| Crystal | System | Functional | Remark | Result |
|---|---|---|---|---|
| reaction of ZrCl<sub>4</sub> with H<sub>2</sub>O<sub>2</sub> to form Zr(OOH)Cl<sub>3</sub> and HCl in the gas phase | - | PBE0-D3(BJ)//ωB97X-D3(BJ) | the same calculation in ωB97M-V missed its lab check on activation energies; the saddle lies below the separated products | activation enthalpy ΔH‡ at 298 K for the singlet pathway from isolated reactants -2.1 kJ mol⁻¹ |
| 80° (5 1 2)/(1 -1 -10) asymmetric grain boundary in Os<sub>2</sub>Al<sub>3</sub>-type Ru<sub>2</sub>Al<sub>3</sub> | - | PBEsol + Landauer transport | the same calculation in r2SCAN missed its lab check on pure metals' clean boundaries; a form of nearly equal energy has another resistance | AR 3.34 fΩ m²; 1 − T̄ for electrons incident from the (5 1 2) grain (T̄ = mean transmission probability) 64.0 %; 1 − T̄ for electrons incident from the (1 -1 -10) grain (T̄ = mean transmission probability) 55.0 %; Landauer G/A 0.1782 ×10¹⁵ S/m² |
| m-ZrO<sub>2</sub>(-111) hydroxylated with 4.5 bridging OH nm⁻² | reaction O-H* + MoCl5 → O-MoCl4* + HCl at a full inhibitor layer of (dimethylamino)trimethylsilane (bound by SiMe3(NMe2) + H* → SiC3H9* + C2H7N; 3.0 per nm²), cell footprint 1.33 nm² | optB88-vdW//r²SCAN+rVV10 | not checked against measurements; a surface atom is drawn up, over an unknown barrier; other bonds change too | ΔE, separated reactants → separated products -0.30 eV |
| interstitial N at the coincidence interface of B20 CoSi(001) with Ta-terminated WC-type TaN(0001) | Γ = 1/1.54 atoms/nm², 8:21 interface supercell, twisted by 0°, TaN lattice strained -0.5% and -1.5% | RPBE | the same calculation in r2SCAN missed its lab check; an idealized interface, with no sites tried inside the TaN; the interface was relaxed in a higher electronic state; the host has moments that may be an artifact; the conductor would break within itself first | ΔW<sub>sep</sub> per solute atom (Rice-Wang), solute on the TaN fracture surface, negative for embrittlement -1.84 eV |
| SiH<sub>2</sub>I<sub>2</sub>* dissociation to SiH<sub>2</sub>I* and I* on C54-phase TiSi<sub>2</sub>(131) with mixed Si/Ti termination (indexed with a < b < c) | - | harmonic transition-state theory on rev-vdW-DF2 | this method missed its lab check on barriers; an adsorbate has partly split; it probably has a faster way to split | base-10 logarithm of the forward reaction rate constant in s⁻¹ at 200 °C 11.6; base-10 logarithm of the forward reaction rate constant in s⁻¹ at 300 °C 11.7; base-10 logarithm of the forward reaction rate constant in s⁻¹ at 400 °C 11.8 |
| C14 Laves phase LuRe<sub>2</sub> | geometry optimized at the r²SCAN level | r2SCAN meta-GGA | - | ⟨v<sub>F</sub>⟩ 4.66 ×10⁵ m/s |
| amorphous InGaZnO4 of low density (5.24 g/cm³) | In atom (neighbours O at 2.07, 2.09, 2.13, 2.13 and 2.21 Å; nearest metal Ga at 3.03 Å; 2.12 Å from the defect) at an O vacancy (charge +1; the missing O was bonded to 2 In and 2 Zn; nearest metals In at 1.8 Å, In at 2.1 Å, Zn at 2.2 Å, Zn at 2.3 Å and Ga at 3.4 Å) | r2SCAN meta-GGA | a learned potential made the glass; this form is never the stable one in HSE06 | s-orbital spin population in the atom's PAW sphere 0.006 electrons; p-orbital spin population in the atom's PAW sphere 0.014 electrons; n<sub>d</sub>↑ − n<sub>d</sub>↓ in the atom's PAW sphere 0.013 electrons |
| vacuum-separated HfO<sub>2</sub> (001) slab containing 2 cation planes and constructed from the tetragonal structure (space group P42/nmc) | orientation given in the axes of a 3.6 × 3.6 × 5.2 Å cell, both faces clean, constrained to its original symmetry | r²SCAN on r²SCAN+rVV10 geometries | not checked against measurements; keeps its phase only while its symmetry is held | γ<sub>surf</sub> (mean of both faces) 1.38 J m-2; energy with respect to the bulk monoclinic (P21/c) phase 1239.3 meV per cation; magnitude of the vacuum-level step across the film 0.00 eV |